First-principles data

Crystal  Case  Method  Remark  Result
the reaction cyclo[C(CCH)CCHCHCH]* + O* → cyclo[C(CCH)CCCHCH]* + OH* on Ir(211)  -  r2SCAN+rVV10//rev-vdW-DF2  not checked against measurements  reaction energy (each species adsorbed separately) 0.94 eV
polar Pca2₁ phase of ZrO2 with 6.25 cat.% Y and compensating vacancies on 1.56% of O sites  clamped to the polar phase's (111) plane at -3% biaxial strain, in its own lowest orientation, one quasi-random Zr30Y2O63 cell  DFT-PBEsol  not checked against measurements  energy relative to the polar Pca21 film -1.2 meV per formula unit
c-BN  H interstitial, neutral, 1 unpaired electron, 1e20 defects/cm³  PBEsol (partly with r2SCAN force constants) + T-matrix and Boltzmann transport  the same calculation in r2SCAN missed its lab check; leaves out scattering by the defect's spin or reorientation; from a small supercell, whose images affect the defect strongly  lattice thermal conductivity at 300 K (with only the defect's force-constant change, as if it had no mass) 581 W/(m K)
MoHCp2 adsorbed on Si-terminated Mo3Si(110)  -  RPBE//rev-vdW-DF2  the same calculation in rev-vdW-DF2 missed its lab check  formation energy (against Mo(s), CH4(g) and H2(g)) 13.23 eV
the second transition state in the aqueous oxidation of the Si-Sn bond of SiH2(OH)-SnH3 (a cluster model of SiGeSn) by HO2⁻  3 further explicit waters, etchant at 1 mol/L, multistep oxidation; at this point: Si-Sn breaks  ωB97M-V/SMD//B3LYP-D4  -  Si-Sn Wiberg bond order (bond to the leaving group) 0.67; intrinsic atomic orbital charge on the central Si 1.01 e; intrinsic atomic orbital charge on the leaving Sn 0.23 e
D022 Al3Ti(112) with 8.2 O atoms per nm², deposited at random and annealed  mean of 2 samples, 110 Å² surface cell  PBEsol + Boltzmann transport  the same calculation in r2SCAN missed its lab check on pure metals  diffuseness 1 - p of electron scattering (share of drift momentum lost, 0 if specular) 0.963; added resistivity times thickness per surface of a thick film (averaged over current directions) 24.28 μΩ cm nm; added resistivity times thickness per surface of a thick film (current along [11-1]) 29.77 μΩ cm nm; added resistivity times thickness per surface of a thick film (current along [1-10]) 18.77 μΩ cm nm
AlCl3 adsorbed on GaN(0001) with NH2 on 3/4 of the top Ga atoms and NH3 on the remaining 1/4  coverage 0.95 per nm², intact  HSE06-D3//r2SCAN+rVV10  not checked against measurements; the slab has an unscreened polarization field; counts from the monomer, though the vapour can be largely dimers  adsorption energy (negative if bound) -2.04 eV
bare Cu(111)  reaction CoCp2 → Co(C5H5)* + C5H5* (CoCp2 = bis(cyclopentadienyl)cobalt) at a full inhibitor layer of butanethiol (bound by BuSH → C4H9S* + ½ H2; 6.1 per nm²), 1.48 nm² cell  rev-vdW-DF2//r2SCAN+rVV10  not checked against measurements; a surface atom is drawn up, over an unknown barrier; from a constrained structure, not a true saddle  transition-state energy (relative to the separated reactants) 2.99 eV; activation barrier (from the adsorbed state) 3.31 eV; shift of the transition-state energy by the inhibitor (inhibited less uninhibited surface, each at its best site) 2.24 eV
Rh_6 cluster on monolayer MoS2  lowest flat-lying form  r2SCAN+rVV10  the program warned about an electronic state; the flat form isn't level  shortest Rh-Rh distance within the cluster 2.50 Å; shortest distance to a surface S atom 2.19 Å; net Bader charge on the cluster 0.67 e; net Hirshfeld spin moment on the cluster 3.3 μB; adhesion energy against the free cluster frozen in this shape (positive if bound) 9.18 eV
amorphous multicomponent oxide with In, Ga and Zn cations in a mole ratio of 1:3:6  O atom (bonded to 2 Ga and 1 Zn at 1.82 to 2.01 Å), defect-free, quenched sample 3  HSE06 on r2SCAN geometries  such values missed their lab check; a learned potential made the glass  quadrupole coupling C_Q of ¹⁷O 4.97 MHz
7 at.% F-doped silica glass (SiOF) modeled as Si36F8O68  reaction Si-F + H2 → Si-H + HF of one molecule with one Si-F bond, at one 1.58 Å bond picked as typical, with the attacked Si bonded to F at 1.58, O at 1.60, O at 1.61 and O at 1.61 Å, and the leaving F to 1 Si, before the molecule comes  r2SCAN+rVV10  the glass is a bond-switching model  Bader charge of the attacked Si 3.28 e; Bader charge of the leaving F -0.85 e
clean TiSi2(001) with the C54 structure  reaction MoCp2H2 → MoH2(C5H5)* + C5H5* (MoCp2H2 = bis(cyclopentadienyl)dihydridomolybdenum), 1.57 nm² cell  optB88-vdW//r2SCAN+rVV10  r2SCAN+rVV10 missed its lab check on barriers; a higher saddle may lie on the way; other bonds change too; the slab has a lower form  transition-state energy (relative to the separated reactants) -1.16 eV